crystal  case  theory  remark  gas-phase electronic term ΔE‡_gas of the Gibbs energy of activation at 25 °C [kJ/mol]  ΔΔG‡_solv (continuum model, 25 °C) [kJ/mol]  zero-point correction to the Gibbs free energy barrier at 25 °C [kJ/mol]  thermal enthalpy term in the activation free energy at 25 °C [kJ/mol]  entropic component of the activation free energy (−TΔS, 25 °C) [kJ/mol]
aqueous SiF₃-OSi(OH)₃ + F⁻ reaction (Si–O cleavage, SiO₂ cluster model)  associative pathway, 2 additional explicit waters, etchant concentration 1 mol/L  ωB97M-V/SMD//B3LYP-D4  this method missed its lab check  89.3  -44.1  -7.3  -6.4  14.6
Si–N bond scission by N(CH₃)₄⁺/OH⁻ in water for the Si(NH₂)(OH)₂-NH₂ cluster model of silicon nitride  extra explicit H2O: 3, etchant: 1 mol/L, preassociated, mechanism: associative  ωB97M-V/SMD//B3LYP-D4  this method missed its lab check; ωB97M-V's Si-N barriers are far below those from measured etch rates  50.7  10.2  -5.6  -0.8  0.8
the aqueous cleavage of the Sc-O bond of Sc(OH)2(H2O)-OSc(OH)2(H2O) (a cluster model of Sc2O3) by HF  3 further explicit waters, etchant at 1 mol/L, a path on which the metal first binds the new group  ωB97M-V/SMD//B3LYP-D4  this method missed its lab check; the metal has fewer neighbors than in many solids, so may react far more easily than its film; the metal may hold too few waters; ωB97M-V's barriers on metals are below measured ones; forms with a further bridge, which can be much lower, were left out  36.5  3.5  -0.7  -4.0  7.6
the aqueous cleavage of the Si-O bond of Si(GeH3)3-OH (a cluster model of SiGe) by OH⁻  3 further explicit waters, etchant at 1 mol/L, associative path  ωB97M-V/SMD//B3LYP-D4  this method missed its lab check  22.9  23.4  -1.2  -4.7  13.6